DFT results

tetragonal titanium trialuminide (I4/mmm), Pt impurity, element-rich limits at μi = μi(pure element) or where a vacancy formation energy reaches zero, other compounds neglected / RPBE on r2SCAN geometries (remark: the same calculation in r2SCAN missed its lab check; this route is in doubt) / activation energy for Al-vacancy-mediated diffusion at equilibrium under Ti-rich conditions, referenced to the most stable site 2.81 eV / activation energy for Al-vacancy-mediated diffusion at equilibrium under Al-rich conditions, referenced to the most stable site 3.95 eV
CHCHCHCH* dissociation to CHCHCCH* + H* over the hexagonal MoSi2(10-11) surface with Si termination / rev-vdW-DF2 (remark: this method missed its lab check) / activation barrier relative to the adsorbed reactant 0.83 eV
gas-phase reaction Hf(CH3)2Cp2 + Si(NH2)4 → Hf(NHSi(NH2)3)(CH3)2Cp + CpH, second reactant: a molecular model of an amino group; surface modeled: silicon nitride / PW6B95-D3(BJ)//ωB97X-D3(BJ) (remark: not checked against measurements; another of the model's groups binds in the highest saddle, which may lie too low) / enthalpy barrier at 298 K with respect to the free reactants on the singlet potential energy surface 91.8 kJ/mol
Mo (110), bare, inhibitor layer of diethyl sulfide (bound by Et2S → C2H5S* + C2H5*), supercell area of 1.54 nm² / r2SCAN+rVV10 (remark: this method missed its lab check on layers' densities and losses) / differential adsorption reaction energy per molecule, 0 → 0.7 molecules/nm² (negative = exothermic) -3.91 eV / differential adsorption reaction energy per molecule, 0.7 → 1.3 molecules/nm² (negative = exothermic) -3.74 eV / differential adsorption reaction energy per molecule, 1.3 → 2 molecules/nm² (negative = exothermic) -3.37 eV / differential adsorption reaction energy per molecule, 2 → 2.6 molecules/nm² (negative = exothermic) -2.92 eV / differential adsorption reaction energy per molecule, 2.6 → 3.3 molecules/nm² (negative = exothermic) -1.36 eV
the reaction COH* → CO* + H* on Ru(10-15) / rev-vdW-DF2 / length of the breaking O-H bond in the transition state 1.26 Å / magnitude of the imaginary frequency at the transition state in the rigid-slab approximation 1336 cm⁻¹ / net Bader charge on the adsorbate in the activated complex -0.56 e / ZPE(TS) − ZPE(reactant state) -0.17 eV
Ca-doped polar orthorhombic Hf0.5Zr0.5O2 (Pca2₁) with Ca on 3.12% of cation sites and charge-compensating vacancies on 1.56% of O sites, (111) layer under equibiaxial strain of +3%, one Zr16Hf15CaO63 special quasi-random cell, domain-wall-free switching through Pbcm with oxygen displaced across the cation layers / r2SCAN+rVV10 (remark: this method missed its lab check; real films switch at far lower fields) / intrinsic Ec from the steepest slope of the path (forward) 17.5 MV/cm / theoretical intrinsic coercivity from the steepest slope of the polarization-reversal path, backward 17.0 MV/cm
cubic scandium trialuminide (Pm-3m), Fe_Sc, element-rich limits at μi = μi(pure element) or where a vacancy formation energy reaches zero, other compounds neglected / optB86b-vdW on r2SCAN geometries (remark: not checked against measurements) / heat of solution of bulk iron at the Al-rich limit 0.54 eV / heat of solution of bulk iron at the Sc-rich limit 2.46 eV
non-crystalline Al2O3 with 7.2 surface OH groups per square nanometer, reaction [C2H3O2]* + Hf(NMe2)4 → NMe2* + [C2H3O2]Hf(NMe2)3* (Hf(NMe2)4 = tetrakis(dimethylamido)hafnium) at a full inhibitor layer of acetic acid (bound by AcOH + OH* → C2H3O2* + H2O; 5.4 per nm²), less one molecule per cell,, 10 Pa gas pressure, 1.11 nm² cell / transition-state theory on r2SCAN+rVV10 (remark: not checked against measurements; one patch of a glass that a learned potential made; the reference layer relaxed to a lower form; the slab has a lower form; with estimated vibrations) / Arrhenius activation energy referenced to the adsorbed state at 250 °C 1.79 eV / log10(A / s⁻¹) for the reaction from the adsorbed state at 250 °C 13.1 / log10 of the surface reaction rate constant relative to the adsorbed state, k in s⁻¹, T = 250 °C -4.1 / log10(r_fwd / s⁻¹) per site at 250 °C, reverse reaction neglected -13.5
amorphous In-Zn-O with In:Zn = 1:1, O atom (bonded to 4 In; 3.22 Å from the defect) at interstitial H (charge -1; as H on metal; nearest metals Zn at 1.6 Å, In at 1.9 Å, Zn at 2.4 Å, Zn at 2.7 Å and In at 2.8 Å) / LAK on r2SCAN geometries (remark: such values missed their lab check; a learned potential made the glass; usually not the lowest form at this charge) / ¹⁷O quadrupolar coupling constant C_Q -3.06 MHz
non-crystalline HfO2 with 6.7 surface OH groups per square nanometer, reaction O-H* + Hf(NMe2)4 → O-Hf(NMe2)3* + HNMe2 (Hf(NMe2)4 = tetrakis(dimethylamido)hafnium) at a full inhibitor layer of butylamine (bound by BuNH2 + OH* → C4H10N* + H2O; 4.2 per nm²), less one molecule per cell,, supercell area of 1.19 nm² / rev-vdW-DF2//r2SCAN+rVV10 (remark: not checked against measurements; one patch of a glass that a learned potential made; the separated products may be too high) / reaction energy to the fully separated products, referenced to the separated reactants -0.68 eV
the seventh intermediate in the aqueous cleavage of the Si-N bond of Si(NHSiH3)2F-NHSiH3 (a cluster model of silicon nitride) by water (helped by H2SO4), 3 further explicit waters, etchant at 1 mol/L, its parts already together, associative path; at this point: adduct / B3LYP-D4/C-PCM / Si–N_LG distance (LG: leaving group) 1.994 Å / d(Si–O) of the new bond 1.660 Å / ∠(new ligand–central atom–leaving group) 86 degrees
surface-fluorinated β-Ga2O3(010), 11.6 F nm⁻², reaction Ga(tfac)* + 2 F* → Ga vacancy + GaF2(tfac)(g) (tfac = trifluoroacetylacetonate) at a top Ga atom (originally bonded to 3 F and 2 O), cell area 1.37 nm² / ωB97M-V//r2SCAN+rVV10 (remark: not checked against measurements; a state may be metastable; the surface is metastable, as it has a lower form) / etch product desorption energy 4.88 eV
N on O's site in amorphous In-Ga oxide (In:Ga = 1:1), at an O site originally bonded to Ga at 1.81 Å, In at 2.05 Å, In at 2.21 Å, Fermi level at the conduction band minimum, against ½N2 and ½O2 / DD-PBE0 (remark: a learned potential made the glass; not checked against measurements, and a related check on crystals missed; one site in one model) / ΔEf (charge +1) 5.96 eV / ΔEf (charge -1) 3.60 eV
MFM capacitor at 0 V (ferroelectric: tetragonal P4mm PbTiO3 (001), both electrodes: V (001)), 17-cation-layer film, PbO termination, bcc-V strained to the film lattice, abrupt monodomain model / r2SCAN+rVV10 (remark: the same calculation in HSE06 missed its lab check; the electrode is strained by up to 7.9%; carriers spilled into the film in r2SCAN+rVV10, so barriers and fields reflect a pinned band edge, not the interface) / EC − EF at the interface that the polarisation points away from -0.01 eV / Φn (P pointing toward the interface) 0.09 eV / EF − EV at the interface that the polarisation points away from 2.07 eV / hole Schottky barrier height with polarization pointing toward the interface 1.97 eV
TiN(001)/m-ZrO2(010)/TiN(001) stack with 5.5 extra O atoms per nm², Ti atom (bonded to 5 N at 1.96 to 2.16 Å and 1 O at 2.16 Å; bonded to the added O; 2.2 Å into the electrode from the electrode's outer plane) at O on N's site (4.3 Å into the electrode from the electrode's outer plane) in a stack / PBEsol ΔSCF on r2SCAN geometries (remark: atoms' shifts narrowly missed their lab check; one small model of the interface) / XPS binding-energy shift of Ti 2p from the same atom's defect-free value 0.09 eV / Ti 2p initial-state shift referenced to the same atom without the defect 0.19 eV / ΔEB^final(Ti 2p), screening term only, vs. the same atom without the defect -0.10 eV
non-crystalline SiO2 carrying 4.1 OH per nm² of surface, Cl atom (in C2H6ClSi; bonded to Si; accepting an H bond from O) of the adsorbed product of the step O-H* + SiMe3Cl → O-SiMe2Cl* + CH4, adsorbed at a surface density of 0.69 × 10¹⁴ per cm² / HSE06 ΔSCF on r2SCAN+rVV10 geometries (remark: its lab check passed, but had no case like this; one small patch, and a learned potential made the glass; the surface is metastable, as it has a lower form; the product may have lower forms) / Cl 2p3/2 core-electron binding energy (CEBE) from the adsorbate-free substrate's vacuum level on a scale anchored to one measured line 205.64 eV
Al[N(CH3)2]2Cl adsorbate on the Al-terminated RuAl(100) slab / rev-vdW-DF2 / minimum bond length from adsorbed-species aluminum to surface ruthenium 2.59 Å / minimum Al(ads)-Al(surf) bond distance 2.66 Å / minimum bond length from adsorbed-species nitrogen to surface aluminum 2.03 Å / length of the Al–N bond in the adsorbed state 1.98 Å / longest C-N bond length in the adsorbate 1.48 Å / length of the Al–Cl bond in the adsorbed state 2.20 Å
non-defect O atom near the interface of a-InGaZnO4 with an a-Al2O3 overlayer, 3.2 Å into the amorphous Al2O3 from interface 1, total charge +1, reaction: O-H → H on another O, sought towards the channel's middle / HISS (remark: one path at one site in one model; not checked against measurements) / activation energy of the forward reaction 0.81 eV
gaseous C2N2⁻, doublet, anion of: cyanogen / ωB97X-D3(BJ) / ZPE correction 0.347 eV
gas-phase reaction HfF4 + H2O → HfF3(OH) + HF / transition-state theory on ωB97M(2)//PBE0-D3(BJ) (remark: not checked against measurements; the saddle lies below the separated products; the barrier from the reactants' complex may be much higher) / log10 of the reaction frequency per molecule (s⁻¹) in 100 Pa of co-reactant at 200 °C 2.9 / log10 of the reaction frequency per molecule (s⁻¹) in 100 Pa of co-reactant at 300 °C 3.0 / log10 of the reaction frequency per molecule (s⁻¹) in 100 Pa of co-reactant at 400 °C 3.1
aqueous reaction between the F⁻ anion and Si(CH2SiH3)F2-CH2SiH3 (a cluster analogue of SiC or SiCO) that breaks the Si–C linkage, microsolvated by 3 extra waters, 1 mol/L etchant, associative route / ωB97M-V/C-PCM//B3LYP-D4 (remark: this method missed its lab check; B3LYP-D4 and ωB97M-V disagree, so the saddle may be misplaced) / largest free energy barrier at 25 °C measured from the reactants or any preceding minimum 151.0 kJ/mol / log10 of the reaction rate per bond in 1/s from the Eyring equation at 25 °C with 1 M etchant -13.7
gaseous IrOBr, name: bromooxoiridium / ωB97X-D3(BJ) / Ir partial atomic charge (Hirshfeld) 0.22 e / O partial atomic charge (Hirshfeld) -0.16 e / Br partial atomic charge (Hirshfeld) -0.06 e
cyclo[CCHCHCHCH] adsorbed on Al-terminated γ-TiAl(110) / RPBE//rev-vdW-DF2 (remark: the same calculation in rev-vdW-DF2 missed its lab check) / E_f (vs. CH4(g), H2(g)) 7.45 eV
gaseous RuH(OSi(CH3)(OSiH3)2)(C2H5)Cp(CO) / ωB97X-D3(BJ) (remark: a species has a lower, rearranged form) / dipole moment 5.40 D
near-interface oxygen vacancy in a-SiO2/a-InGaZnO4, structural model 2, 0.5 Å deep in a-InGaZnO4, measured from interface 2 / HISS (remark: one site in one model; a metastable level in HSE06; the same calculation in HSE06 missed its lab check) / ε(+1/0) − E_VBM, a-InGaZnO4 2.29 eV
the gas-phase ion-pair formation e⁻ + CoF(NH2) → CoF⁺ + NH2⁻ + e⁻ / ωB97M-V//ωB97X-D3(BJ) (remark: not checked against measurements) / minimum energy thermochemically required for the reaction at 0 K 11.48 eV
amorphous In-Ga-Zn oxide (In:Ga:Zn = 4:2:3), O atom (bonded to 3 In and 1 Zn; 3.55 Å from the defect) at an O vacancy holding two H (charge +2; as one H on metal and a hydroxyl; the missing O was bonded to 2 In and 2 Ga; nearest metals Ga at 1.8 Å, Ga at 2.2 Å, In at 2.4 Å, In at 2.5 Å and Zn at 3.5 Å) / r2SCAN (remark: not checked against measurements; a learned potential made the glass; without the cell's charged background, about 0.2 eV higher per unit of positive charge; with the core hole its sign may differ) / initial-state O 1s core-level binding energy shift relative to the O average in the defect-free film -0.19 eV / initial-state O 1s core-level shift (CLS) from the same atom's binding energy in the pristine structure 0.30 eV
tetragonal Ba1 Ge2 Ni2 (I4/mmm), r2SCAN-relaxed structure / LAK + Boltzmann transport with a constant mean free path (remark: the same calculation in r2SCAN missed its lab check; so anisotropic that a polycrystal's value can lie far from the mean) / ordinary low-field Hall coefficient RH for B ∥ a at 295 K (negative for electrons) 1.98 ×10⁻¹⁰ m³/C / RH (ordinary, B → 0, B ∥ c, T = 295 K, negative if electron-like) 0.017 ×10⁻¹⁰ m³/C / direction-averaged ordinary low-field Hall coefficient RH at 295 K (negative for electrons) 1.32 ×10⁻¹⁰ m³/C
stack of nitrided SiO2 on the polar faces of 4H-SiC, interface 2, the C face, (000-1), of 4H-SiC against nitrided SiO2 / TASK (remark: one small model of the interface; the same calculation in HSE06 missed its lab check) / valence band offset (VBM of 4H-SiC less that of amorphous SiO2) 2.09 eV / conduction band offset (CBM of amorphous SiO2 less that of 4H-SiC) 3.45 eV
m-phase Hf0.5Zr0.5O2 (P21/c) containing lutetium at 3.12% and tantalum at 3.12% of all cations, cell and ions relaxed to zero stress, single Hf15Zr15LuTaO64 SQS cell / r2SCAN+rVV10 / effective coordination of Ta atoms 6.6 / mean bond distance of Ta to its bonded neighbours 2.045 Å / effective coordination of O atoms 3.4 / mean bond distance of O to its bonded neighbours 2.133 Å
Al(CH3CH(CH2)CH3)2Cp adsorbed on Al/Ni-terminated NiAl(110) / rev-vdW-DF2 (remark: this method missed its lab check on binding energies; some starts fell apart, so it may be short-lived) / harmonic Gibbs free energy of adsorption at 10 Pa and 200 °C 0.31 eV / harmonic Gibbs free energy of adsorption at 10 Pa and 300 °C 0.62 eV / harmonic Gibbs free energy of adsorption at 10 Pa and 400 °C 0.92 eV
Zn+Si co-substituted GaN in the zinc blende structure (cation site fractions: Zn 12.5%, Si 12.5%), cell and ions relaxed to zero stress, single Ga36Zn6Si6N48 SQS cell / HSE06 on r2SCAN+rVV10 geometries (remark: not checked against measurements) / total energy relative to the wurtzite structure -23.3 meV per formula unit